Calculated properties

1. Pd3ScY6 in Cmc21, orthorhombic: DFT (r2SCAN) yttrium 4d density of states at the Fermi energy per eV per yttrium atom 0.94, scandium 3d density of states at the Fermi energy per eV per scandium atom 1.19, palladium 4d density of states at the Fermi energy per eV per palladium atom 0.13
2. lutetium oxyhydroxide in P21/m, monoclinic: DFT (r2SCAN) E_g (r2SCAN, no SOC) 4.43 eV
3. Cs2KGaSb2 in Ibam: r²SCAN+rVV10 volume 40.1 Å3/atom
4. CHfZr in C2/m, monoclinic: DFT (r2SCAN) G-modulus 61.1 GPa, elastic modulus (E) 159 GPa, lateral contraction ratio ν 0.30, density 9.27 g/cm³, modulus of hydrostatic compression 130 GPa, universal anisotropy 3.3
5. Hf3NiSb7 in Pnma, orthorhombic: DFT (r2SCAN) density of states at the Fermi level 0.27 per eV per atom
6. GaLa3Zn2 in P4/mmm, tetragonal: DFT (r2SCAN) number of 4s electrons per gallium atom in filled states 1.2, DOS-weighted average of E − E_F over occupied Ga 4s states -5.89 eV, number of 4p electrons per gallium atom in filled states 1.9, DOS-weighted average of E − E_F over occupied Ga 4p states -1.42 eV
7. SnYbZn in P63mc, hexagonal: DFT (r2SCAN) plasma energy ħω_p 2.29 eV, root mean square (RMS) electron velocity on the Fermi surface 4.06 ×10⁵ m/s, ρ_0λ product 40.8 ×10⁻¹⁶ Ω m², minimum plasma frequency 1.56 eV, max. plasma freq. 2.58 eV, product of bulk resistivity and mean free path (ρ_0λ) along the optimal axis 33.3 ×10⁻¹⁶ Ω m²
8. Cu4Ge2Mn3 in P-62m, hexagonal: DFT (r2SCAN) G-modulus 56.4 GPa, elastic modulus (E) 146 GPa, lateral contraction ratio ν 0.29, density 7.84 g/cm³, modulus of hydrostatic compression 116 GPa, universal anisotropy 0.38
9. AgPdPtZn in P4mm, tetragonal: DFT (r2SCAN) interband contribution to ε_2 at 3 eV 10, interband contribution to ε_2 at 5 eV 4.9
10. Hf2LiN3 in Cmcm, orthorhombic: DFT (r2SCAN) hole eff. mass (c direction) 0.21 mₑ, hole effective mass along [010] 0.34 mₑ, m*_h,a 23 mₑ
11. K2PaS4Tl in P2/m, monoclinic: r²SCAN+rVV10 average QTAIM charge of K 0.82 e, average QTAIM charge of Tl 0.57 e, average QTAIM charge of Pa 2.32 e, average QTAIM charge of S -1.13 e
12. Cd4KP2Sb in R-3m, rhombohedral: r²SCAN+rVV10 electron effective mass 0.12 mₑ